| Formula | Space group | Case | Method | Remark | Result |
|---|---|---|---|---|---|
| monoclinic hafnium(IV) oxide | - | Ba_Hf–Sn_Hf pair, charge -1, spin 1/2, about C1 symmetry, nucleus: Sn with 6 O at 1.99 to 2.15 Å, part of the defect, 2.91 Å from the atom with the most spin | HSE | - | spin density integrated over the atom's Voronoi cell -0.004 electrons; atomic s spin population ρs (PAW sphere) -0.003 electrons; Np↑ − Np↓ in the atom's PAW sphere -0.004 electrons; Nf↑ − Nf↓ in the atom's PAW sphere 0.001 electrons |
| gaseous Mn(SiH3)(CO)4 | - | name: tetracarbonyl(silyl)manganese | ωB97X-D3(BJ) | - | d(Mn–Si) 2.368 angstrom; minimum Mn–C distance between central atom and ligand 1.800 angstrom; longest Mn(center)–C(ligand) distance 1.852 angstrom; smallest C–Mn–C valence angle 91 deg; largest angle subtended at Mn by two C atoms 164 deg; minimum C-Mn-Si angle 82 deg |
| alpha-quartz germanium(IV) oxide | - | V_Ge–H_i pair, charge 0, spin 1/2, about C1 symmetry, nucleus: H with 1 O at 0.97 Å, part of the defect, 2.2 Å from the atom with the most spin | HSE | - | ¹H A-tensor principal component of least magnitude -5.14 MHz; ¹H principal hyperfine coupling constant (intermediate in magnitude) -6.25 MHz; ¹H A-tensor principal component of greatest magnitude 12.4 MHz |
| ReCl5 + SiH3N(CH3)2 → Re(N(CH3)2)Cl4 + SiH3Cl (ligand exchange, gas phase) | - | - | ωB97M-V//ωB97X-D3(BJ) | - | Eckart transmission coefficient for the highest-energy transition state at 100 °C 1; Eckart transmission coefficient for the highest-energy transition state at 200 °C 1; Eckart transmission coefficient for the highest-energy transition state at 300 °C 1; Eckart transmission coefficient for the highest-energy transition state at 400 °C 1 |
| α-aluminum(III) oxide | - | La_Al–V_O pair, charge -1, spin 1/2, about C1 symmetry, nucleus: O with 4 Al at 1.85 to 1.97 Å, 3.62 Å from the atom with the most spin | DD-PBE0 on HSE06 geometries | - | isotropic ¹⁷O HFCC -47.4 MHz; anisotropic ¹⁷O hyperfine coupling constant b (A∥ = a + 2b) -3.82 MHz; ¹⁷O quadrupole coupling constant 1.99 MHz; spin density integrated over the atom's Voronoi cell 0.036 electrons |
| reactant complex of the gas-phase oxygen transfer Ir(EtCp)(CO) + N2O → IrO(EtCp)(CO) + N2 | - | triplet state | ωB97M-V//ωB97X-D3(BJ) | not checked against measurements; strong spin-orbit coupling is left out | ΔH(298 K) relative to separated reactants -16.0 kJ mol⁻¹ |
| bare GaN(10-10) | - | ordered monolayer of the carboxylic acid C11H5F17O2 (R-COOH → RCOO* + H*, R = 1H,1H,2H,2H-perfluorodecyl, H* on a surface anion), 3.04 molecules per nm², 1 per cell | optB88-vdW on rev-vdW-DF2 geometries | this kind of calculation missed its lab check; such changes were mostly too negative | work function shift ΔΦ on coating (vacuum-level step, excluding band bending) 0.11 eV |
| O interstitial near the HfO2/GaN(0001) interface | - | 1.0 Å into the amorphous HfO2 from interface 1, the Ga face, (0001), of GaN against HfO2, bonded to 2 Ga + 1 N at charge +2, bonded to 1 Ga + 2 Hf at charge -2 | HSE | one site in one model; its depth differs with its charge | total spin magnetisation in charge state +2 2 μB; nearest-neighbour distance of the O atom (O–N), q = +2 1.239 angstrom; intrinsic atomic orbital charge, O atom, q = +2 -0.19 e; Hirshfeld spin population of the most spin-polarized atom, N, charge state +2 1.01 μB |
| bare diamond(100), with symmetric dimers (2×1) | - | Al atom (in CH2AlCl; bonded to C and Cl, and to C of the surface) of reacted AlMe2Cl (split into CH2AlCl (on C), CH3 (on C) and H (on C)), coverage 0.99 per nm² | r²SCAN+rVV10 | other products may be lower | r(Al-C) 1.96 angstrom; r(Al-Cl) 2.08 angstrom; Al–C bond length to the surface 1.96 angstrom; vertical distance above the highest heavy atom of the adsorbate-free surface 1.9 angstrom |
| the reaction Ru(C2H5)Cl3* → Ru(C2H4)Cl3* + H* on Al/Ru-terminated RuAl(110) | - | - | rev-vdW-DF2 | - | d(C–H) at the transition state for the bond being cleaved 1.57 angstrom; ν_imag of the transition state (magnitude, slab frozen) 799 1/cm; q_Bader(ads) at the TS -1.94 e; ZPE difference between transition state and initial state -0.18 eV |
| ordered Hf0.5Zr0.5O2 | Pc | La_Hf–N_O pair, polar orthorhombic phase, Hf and Zr in alternate (001) planes, charge +1, spin 1/2, on the O site with 2 Hf and 2 Zr at a mean 2.19 Å, about C1 symmetry, nucleus: O with 2 Hf at 2.11 to 2.25 Å and 2 Zr at 2.16 to 2.38 Å, 2.63 Å from the atom with the most spin | r²SCAN on HSE06 geometries | this charge is never the stable one | ¹⁷O quadrupole coupling constant 1.09 MHz; spin density integrated over the atom's Voronoi cell 0.017 electrons |
| formation of SiH2(GeH3)(ONH2) and H2 from NH2OH and SiH3(GeH3) in aqueous solution | - | 1 mol dm⁻³ in pure water, undissociated forms, no explicit solvent | ωB97M-V/SMD//B3LYP-D4 | checked against only a few measurements | free-energy change ΔG from reactants to products at 25 °C -40.8 kJ mol⁻¹; electronic energy change of the reaction -40.5 kJ mol⁻¹ |
| Ge(GeH3)(OH)2-GeH3 + HF reaction in water (Ge-Ge cleavage, Ge cluster model) | - | direct path (no adduct), 1 extra explicit water, 1 M etchant | LC-ωPBE-D3(BJ)/SMD//B3LYP-D4 | this method missed its lab check | reactant-complex free energy at 25 °C, referenced to the free reactants 17.5 kJ mol⁻¹; free-energy barrier from the infinitely separated reactants to the first TS at 25 °C (Ge–F bond formation, Ge–Ge bond rupture and H transfer) 197.9 kJ mol⁻¹; Gibbs free energy change from the separated reactants to the bond-cleaved intermediate bearing a new group on the central atom at 25 °C 163.4 kJ mol⁻¹; Gibbs free energy of the second transition state (H transfer) relative to the separated reactants at 25 °C 164.2 kJ mol⁻¹; Gibbs energy ΔG of the post-reactive complex relative to the reactants at infinite separation (25 °C) -8.7 kJ mol⁻¹ |
| NiSi2 (nickel disilicide) | Fm-3m | Mn_Ni center | optB86b-vdW on r²SCAN geometries | not checked against measurements | Mn impurity formation energy, referenced to bulk Mn and bulk Ni -0.36 eV |
| the third transition state in the aqueous cleavage of the Si-N bond of Si(NH2)2(OH)-NHSiH3 (a cluster model of silicon nitride) by HF2⁻ | - | 2 further explicit waters, etchant at 1 mol/L, associative path; at this point: H transfer | B3LYP-D4/C-PCM | - | Si-N bond distance (bond to the leaving group) 1.931 angstrom; magnitude of the imaginary vibrational frequency 997 1/cm |
| a-SiO2 on a-InGaZnO4 (model 2) | - | O atom (bonded to 2 Si at 1.60 to 1.64 Å with an angle of 123°; 3.5 Å from the defect's centre; 5.9 Å into the amorphous SiO2 from the other interface) at an O vacancy (charge 0; 5.7 Å into the amorphous SiO2 from the interface) in a stack | r²SCAN ΔSCF on HSE06 geometries | atoms' shifts narrowly missed their lab check; one small model of the interface | O 1s BE shift vs. the same atom without the defect -0.05 eV |